Computed values

formula	symmetry	system	functional	remark	result
gallium arsenide	-	substitutional C on the As site, charge -1, Td symmetry, local vibrational mode: the only one, 3-fold degenerate	RPBE at r2SCAN's lattice	-	harmonic mode frequency ω (64-site supercell, Brillouin zone sampled at one point) 563 cm-1
MgO	Fm-3m	Au on Mg's site, charge -1	PBEsol (partly with r2SCAN force constants) + T-matrix	not checked against measurements; the defect's scattering is probably a little low; a weak resonance can come from the cell's size	frequency of resonant phonon scattering 1.7 THz
F⁺ elimination from SiFBr<sub>3</sub>⁺ in vacuum to yield SiBr<sub>3</sub>	-	-	ωB97M-V//ωB97X-D3(BJ)	not checked against measurements	dissociation energy (T = 0 K) 13.28 eV
oxygen vacancy (V_O) in amorphous indium zinc oxide with In:Zn = 1:1	-	model 2 (162 atoms/cell)	DD-PBE0 + transition-state theory with r2SCAN prefactors	a learned potential made the glass; not checked against measurements	log D (base 10, D in cm²/s) for the +2 charge state at 100 °C -20.4; log D (base 10, D in cm²/s) for the +2 charge state at 200 °C -16.7; log D (base 10, D in cm²/s) for the +2 charge state at 300 °C -14.2; log D (base 10, D in cm²/s) for the +2 charge state at 400 °C -12.5
cubic indium oxide	-	Au interstitial migration, path: the lowest for long-range travel, charge +3	GGA-PBEsol	not checked against measurements	migration energy 1.37 eV; activation volume for migration (positive when the barrier increases with pressure) 0.2 Å^3; lowest slope of migration energy vs. tensile biaxial strain in the (001) plane among hop orientations -66 meV/%; dE_m/dε for in-plane biaxial strain, (001) plane (ε > 0 in tension, max. over orientations) 51 meV/%; (∂E<sub>m</sub>/∂ε)_min over orientations, uniaxial stress along [110], tension positive -42 meV/%; maximum strain derivative of the migration barrier over orientations, uniaxial stress along [110] (tensile strain positive) 76 meV/%
layered hexagonal (held flat) Ga0.75Sc0.25N with compensating vacancies on 4.17% of the cation sites and compensating vacancies on 4.17% of the N sites	-	stress-free, Ga<sub>34</sub>Sc<sub>12</sub>N<sub>46</sub> SQS supercell, one configuration	r2SCAN+rVV10	-	unit-cell dimension a 3.405 angstrom; c 4.548 angstrom
amorphous In-Ga-Zn oxide (In:Ga:Zn = 1:3:2)	-	In atom (neighbours O at 2.02, 2.08 and 2.11 Å; H at 1.82 Å; nearest metal Ga at 2.96 Å; 1.82 Å from the defect) at an O vacancy holding one H (charge +1; as H on metal; the missing O was bonded to 2 In, 1 Ga and 1 Zn; nearest metals In at 2.1 Å, In at 2.2 Å, Ga at 2.2 Å, Zn at 2.6 Å and Zn at 3.6 Å)	LAK on r2SCAN geometries	such values missed their lab check, which had only other elements; a learned potential made the glass; the sign means little, as η is near 1	nuclear quadrupole interaction constant C_Q(¹¹⁵In) 233 MHz; electric-field-gradient (EFG) asymmetry η 0.95
β-Si<sub>3</sub>N<sub>4</sub>(0001) surface terminated with 6.0 NH<sub>2</sub> and 6.0 NH per nm²	-	band of the symmetric N-H stretch of hydrogen-bonded NH2 bonded to Si (the higher in wavenumber of 2 such; 2 modes per cell) at the reacting site after the step N-MoF5* + N2H4 → N-MoF4(NHNH2)* + HF (earlier: MoF6 binds at N-H and loses F as HF; one surface proton had also moved), cell covering 1.5 square nanometres	r2SCAN+rVV10	such values missed their lab check in r2SCAN+rVV10; the product may have lower forms	intensity-weighted ⟨ν̃_harm⟩ 3519 cm-1; vibrational wavenumber in the harmonic approximation with hydrogen exchanged for deuterium 2549 cm-1
rutile modification of TiO<sub>2</sub>	-	(101) film at +2% biaxial strain, space group P1, the ideal rutile cell's axes, single domain at 0 K and fixed strain	GGA-PBEsol	the same calculation in r2SCAN+rVV10 missed its lab check; seems to include a switch that may be irreversible; undoped rutile TiO2 comes out much too soft	out-of-plane differential permittivity averaged over fields from −1 to +1 MV/cm 425; field-induced polarization perpendicular to the film at 1 MV/cm, for the stiffer field polarity 37.44 μC/cm2; capacitive energy density at 1 MV/cm (E ⊥ film plane, stiffer bias direction) 14.67 J/cm³
oxygen vacancy with 2 incorporated hydrogen atoms near the interface of amorphous Al<sub>2</sub>O<sub>3</sub> on amorphous InGaZnO<sub>4</sub>	-	distance from interface 1 into the amorphous InGaZnO<sub>4</sub>: 6.4 Å	HISS	one site in one model; the defect moves or rebonds away from this site; a lower structure may be missing; the passivant doesn't stay bonded at the defect; its depth differs with its charge; not checked against measurements	passivation reaction energy referenced to H<sub>2</sub> molecules, with the Fermi level at mid-gap of amorphous InGaZnO<sub>4</sub> (negative = exothermic) -3.19 eV
clean W(110) surface	-	HfCl4 adsorbed on a full inhibitor layer of pyrrole (bound by pyrrole → C4H4N* + ½ H2; 4.7 per nm²), cell footprint 1.48 nm²	transition-state theory on optB88-vdW//r2SCAN+rVV10	not checked against measurements; with estimated vibrations	activation energy of non-dissociative desorption at 250 °C (Arrhenius) 0.64 eV; base-10 logarithm of the rate constant for desorption of the intact molecule in s⁻¹ at 150 °C 8.8; base-10 logarithm of the rate constant for desorption of the intact molecule in s⁻¹ at 250 °C 10.3; base-10 logarithm of the rate constant for desorption of the intact molecule in s⁻¹ at 350 °C 11.3
decomposition of adsorbed Co(CH<sub>2</sub>CHCH<sub>2</sub>)(CO)<sub>3</sub> to adsorbed Co(CO)<sub>3</sub> and adsorbed CH<sub>2</sub>CHCH<sub>2</sub> on Co/Si-terminated CoSi(100)	-	-	harmonic transition-state theory on rev-vdW-DF2	this method missed its lab check on barriers	log₁₀ of the forward rate constant k<sub>f</sub> (s⁻¹) at 200 °C 1.6; log₁₀ of the forward rate constant k<sub>f</sub> (s⁻¹) at 300 °C 3.7; log₁₀ of the forward rate constant k<sub>f</sub> (s⁻¹) at 400 °C 5.2; log10 of the reverse rate coefficient in s⁻¹ per surface site at 300 °C, for unit coverages of the reacting species -11.8; log10 of the reaction probability per incident gas molecule at 300 °C 0.0
free-standing (110) slab of cubic (Fm-3m) HfO<sub>2</sub> with 3 cation layers	-	bare slab, symmetry preserved	r2SCAN+rVV10	not checked against measurements; keeps its phase only while its symmetry is held	average bond length d<sub>avg</sub> of surface O coordinated to 3 metal atoms 2.18 angstrom; average q<sub>Bader</sub> of surface O bound to 3 cations -1.33 e
bare Si(100), with buckled dimers (p(2×2))	-	C atom (bonded to 3 H and S) of intact adsorbed MeSH, coverage 0.85 per nm²	r2SCAN on r2SCAN+rVV10 geometries	at best metastable, as a reacted form is lower; less sure, as electrons probably drifted into a level that the hole pulls down	Bader charge on C in the core-hole state, including the charge of the hole -1.14 e; adsorbate Bader electron gain in the core-hole state (overstates charge transfer) 0.36
gaseous SnMe3(NCO)	-	name: (isocyanato)trimethyltin	binary-encounter-Bethe (BEB) theory on Hartree-Fock orbitals with an ωB97M-V threshold	not checked against measurements	ionization rate constant K<sub>iz</sub> for Maxwellian electrons at T<sub>e</sub> = 2 eV 2.7e-16 m³/s; ionization rate constant K<sub>iz</sub> for Maxwellian electrons at T<sub>e</sub> = 3 eV 2.4e-15 m³/s; ionization rate constant K<sub>iz</sub> for Maxwellian electrons at T<sub>e</sub> = 5 eV 1.8e-14 m³/s; ionization rate constant K<sub>iz</sub> for Maxwellian electrons at T<sub>e</sub> = 10 eV 1e-13 m³/s
the reaction CH3NH2* → CH3NH* + H* on Si-terminated TiSi(210) (axes b < c < a)	-	-	harmonic transition-state theory on rev-vdW-DF2	this method missed its lab check on barriers	log₁₀ of the forward rate constant k<sub>f</sub> (s⁻¹) at 200 °C 2.3; log₁₀ of the forward rate constant k<sub>f</sub> (s⁻¹) at 300 °C 4.1; log₁₀ of the forward rate constant k<sub>f</sub> (s⁻¹) at 400 °C 5.4; log10 of the reverse rate coefficient in s⁻¹ per surface site at 300 °C, for unit coverages of the reacting species 5.7; log10 of the reaction probability per incident gas molecule at 300 °C -1.0
clean Ag(111) surface	-	surface Ag atom (bonded to 9 Ag; level with the surface's top heavy atom; one of 16 alike)	r2SCAN+rVV10	-	minimum Ag–Ag bond length 2.87 angstrom; longest Ag-Ag bond distance 2.88 angstrom
a-In-Zn-O (cation ratio In:Zn = 1:2)	-	H atom (neighbours Zn at 1.69 Å (which has 4 O), Zn at 1.80 Å (4 O); nearest O at 2.32 and 2.52 Å) at interstitial H (charge 0; as H on metal; nearest metals Zn at 1.7 Å, Zn at 1.8 Å, Zn at 2.9 Å, In at 3.1 Å and Zn at 3.2 Å)	HSE06 on r2SCAN geometries	a learned potential made the glass; this form is never the stable one in HSE06	l = 0 component of the spin population in the atom's PAW augmentation sphere 0.174 electrons
polar orthorhombic (Pca21) ZrO2 with Al on 6.25% of the cation sites and compensating vacancies on 1.56% of the O sites	-	stress-free, one quasi-random Zr30Al2O63 cell, lowest unconstrained path found for polarization reversal in 32 formula units	HSE06 on r2SCAN+rVV10 geometries	not checked against measurements	polarisation switching barrier 22.1 meV per formula unit
gas-phase negative ion formation via e⁻ + FeH<sub>2</sub> → FeH + H⁻	-	-	ωB97M-V//ωB97X-D3(BJ)	not checked against measurements	thermodynamic threshold energy at 0 K 1.96 eV
Br2 adsorbed on amorphous Al2O3 with 7.2 OH per nm²	-	coverage 0.90 per nm², intact	r2SCAN+rVV10	one small patch, and a learned potential made the glass; the surface is metastable, as it has a lower form; a bond of the surface opens	adsorbate charge state from Bader charge analysis (net charge, electron gain negative) -0.17 e; shift in the local vacuum level above the surface upon adsorption 0.33 eV
corundum-type gallium oxide	-	Ta interstitial defect	DD-RSH-CAM	a lower state may be missing; spin-orbit coupling matters here, and is left out; less sure for a partly filled d or f shell; an unsure finite-size correction; the host's gap may be too wide; this method missed its lab check	trap level E<sub>t</sub> − E<sub>v</sub> (3+/5+) 4.12 eV; trap depth E<sub>c</sub> − E<sub>t</sub> (3+/5+) 1.78 eV
aqueous [CdCl2(H2O)4]	-	octahedral, singlet	ωB97M-V/SMD//B3LYP-D4 with no outer waters	-	IAO-derived charge on the cadmium atom 1.49 e; ⟨q<sub>IAO</sub>⟩ of the Cl ligands -0.83 e; average IAO charge per water ligand 0.04 e; net atomic charge of the most positive H from IAO population analysis 0.424 e
dissociation of adsorbed Si<sub>2</sub>H<sub>6</sub> to adsorbed SiH<sub>3</sub>SiH<sub>2</sub> and H on Ir(111) with 3.1 preadsorbed acetylacetonate ligands per nm²	-	1.61 nm² cell, acac: acetylacetonate	harmonic transition-state theory on rev-vdW-DF2	this method missed its lab check on clean surfaces' barriers; the layer rearranges into a lower form than its reference; the layer rearranges into a higher form than its reference, and a lower one may exist; the layer has a lower arrangement that the search missed; the barrier may be too high, as the path starts above the reactants' lowest state; the search may have missed a lower arrangement of the layer; the saddle is mainly another motion than the bond's breaking	log10 of the reverse rate coefficient in s⁻¹ per surface site at 300 °C, for unit coverages of the reacting species -4.1
LuPdGa<sub>2</sub>	Cmcm	r²SCAN geometry, a < c < b setting	r²SCAN	-	ballistic conductance per unit area across the (001) plane 0.471 ×10¹⁵ S/m²; ballistic conductance per unit area across the (100) plane 0.536 ×10¹⁵ S/m²; ballistic conductance per unit area across the (010) plane 0.441 ×10¹⁵ S/m²; ballistic conductance per unit area across the (110) plane 0.520 ×10¹⁵ S/m²; ballistic conductance per unit area across the (101) plane 0.525 ×10¹⁵ S/m²; ballistic conductance per unit area across the (011) plane 0.485 ×10¹⁵ S/m²
asymmetric 61.9° grain boundary (1 -5 5)/(-7 -1 1) (Σ17) in CsCl-type IrAl	-	-	r²SCAN	-	radius of the largest empty sphere, measured to the nearest nucleus 2.23 angstrom
NiRhP	P-62m	r2SCAN lattice parameters and atomic positions	r2SCAN + SOC + Boltzmann transport with a constant mean free path	the same calculation in r2SCAN missed its lab check; the mean Hall coefficient's sign depends on the scattering that is assumed	apparent carrier density 1/(e·abs(⟨R<sub>H</sub>⟩)) at 295 K 1.57 ×10²² cm⁻³; Hall mobility at 295 K normalized to a 1 nm mean free path 2.14 cm²/Vs
CCHCHC(C)CHC* → CCHCHCC* + CHC* on Rh(211)	-	-	harmonic transition-state theory on r2SCAN+rVV10//rev-vdW-DF2	the same calculation in rev-vdW-DF2 missed its lab check on barriers; the slab's lower magnetic state isn't used	log₁₀ of the forward rate constant k<sub>f</sub> (s⁻¹) at 200 °C 1.5; log₁₀ of the forward rate constant k<sub>f</sub> (s⁻¹) at 300 °C 3.6; log₁₀ of the forward rate constant k<sub>f</sub> (s⁻¹) at 400 °C 5.1; log10 of the reverse rate coefficient in s⁻¹ per surface site at 300 °C, for unit coverages of the reacting species -2.5
gas-phase dissociative electron attachment e⁻ + SiH3(hfac) → SiH3 + hfac⁻	-	hfac: hexafluoroacetylacetonato	ωB97M-V//ωB97X-D3(BJ)	not checked against measurements	thermodynamic threshold energy at 0 K 0.18 eV
amorphous In-Ga-Zn-O (In:Ga:Zn = 10:1:1)	-	O atom (neighbours Ga at 1.88 Å (which has 4 O), In at 2.09 Å (5 O), In at 2.18 Å (5 O), In at 2.58 Å (6 O); 2.48 Å from the defect) at an O vacancy (charge +2; the missing O was bonded to 3 In; nearest metals In at 2.3 Å, In at 2.3 Å, In at 2.5 Å, In at 3.1 Å and In at 3.2 Å), spectral broadening 1 eV, measured ZnO peak used as the energy calibration standard	r2SCAN with a full core hole	such values missed their lab check; a learned potential made the glass	E<sub>onset</sub> (O K-edge, σ = 0.25 Mb) 531.77 eV; O K-edge absorption centroid position in the 528–548 eV window 538.45 eV; O K-edge XAS peak position (1st of 3 peaks) 534.2 eV; energy position of oxygen K-edge XANES peak 2 of 3 537.7 eV; hν at O K-edge XAS peak 3 of 3 546.1 eV
AlN (wurtzite), Zn content 8.33% and Hf content 8.33% of cation sites	-	(0001) film, biaxial strain ε = -1%, one Al<sub>40</sub>Zn<sub>4</sub>Hf<sub>4</sub>N<sub>48</sub> quasirandom cell, no domain walls	DFT-LDA	the same calculation in r2SCAN+rVV10 missed its lab check	effective piezoelectric coefficient d<sub>33</sub>,f of a clamped film along the film normal 5.11 pm/V
adsorbed CH<sub>3</sub>CH<sub>2</sub>CH<sub>2</sub>CH on Si-terminated NbSi<sub>2</sub>(10-12)	-	-	r2SCAN+rVV10//rev-vdW-DF2	the same calculation in rev-vdW-DF2 missed its lab check	formation energy relative to CH<sub>4</sub>(g) and H<sub>2</sub>(g) 2.46 eV